K4Ag2SbBi in Amm2 by GGA-PBEsol -> bulk modulus 19 GPa
NaCaP in F-43m by PET-OMat-S (machine-learned potential) -> bulk modulus 37 GPa
BaAl2S2Se2 in Cccm by PET-OMAD-S+D3(BJ) (machine-learned potential) -> bulk modulus 36 GPa
CsScGeBr6 in P312 by PET-OMat-S (machine-learned potential) -> bulk modulus 12 GPa
InAl2P2As in Imm2 by r²SCAN -> bulk modulus 78 GPa
V6Ir3Rh in Amm2 by MACE-MPA-0 (machine-learned potential) -> bulk modulus 204 GPa
Ni8InSn2 in Immm by GGA-PBEsol -> bulk modulus 167 GPa
ordered Hf1.5Zr0.5MoSi2 in Amm2 by r²SCAN -> bulk modulus 180 GPa
Ca2ScAg3 in P4/mmm by GGA-PBEsol -> bulk modulus 54 GPa
BaPdGa in P213 by GGA-PBEsol -> bulk modulus 50 GPa
CsBr2 in C2/m by PET-OMAD-S (machine-learned potential) -> bulk modulus 10 GPa
Mg2CdSe2Te in Cmc21 by GGA-PBEsol -> bulk modulus 45 GPa
Sc6PtCu5 in Cmmm by PET-OMat-S (machine-learned potential) -> bulk modulus 92 GPa
BaSeS in Cc by PET-OMAD-S+D3(BJ) (machine-learned potential) -> bulk modulus 36 GPa
ordered CsZn0.25Cd0.75As in I-42m by PET-OMAD-S (machine-learned potential) -> bulk modulus 21 GPa
Rh3CuGa4 in I4/mmm by r²SCAN -> bulk modulus 175 GPa
Sc4CS3 in Cmmm by HSE -> bulk modulus 117 GPa
ScCu2Si in Cmcm by PET-MAD-S 1.6 (machine-learned potential) -> bulk modulus 124 GPa
Ta8NiPt3 in P422 by EAM (force field) -> bulk modulus 180 GPa
Ti3In2Se6 in C2/m by GGA-PBEsol -> bulk modulus 45 GPa
HfFe4Ni in F-43m by PET-OMat-S (machine-learned potential) -> bulk modulus 148 GPa
Ag2MoBr6 in R-3 by rVV10 -> bulk modulus 24 GPa
La2Zn7Ag in Amm2 by PET-OMat-S (machine-learned potential) -> bulk modulus 65 GPa
CoNi2InSb in P-6m2 by SevenNet-0 (machine-learned potential) -> bulk modulus 137 GPa
Ca6S5 in C2/m by PET-MAD-S 1.6+D3(BJ) (machine-learned potential) -> bulk modulus 53 GPa
IrPtNi2Al4 in I4mm by GGA-PBEsol -> bulk modulus 194 GPa
CuAgGa4As2Te4 in C222 by PET-OMAD-S+D3(BJ) (machine-learned potential) -> bulk modulus 60 GPa
Cd2Hg4S5Te in P3 by Stillinger-Weber (force field) -> bulk modulus 61 GPa
Ta5NbSi4 in P4/m by GGA-PBEsol -> bulk modulus 221 GPa
Si4CGe3 in Cm by r²SCAN -> bulk modulus 99 GPa
Zr10Ga3Bi3 in P-62m by HSE -> bulk modulus 114 GPa
Co4Pt2Cu in R-3m by GGA-PBEsol -> bulk modulus 233 GPa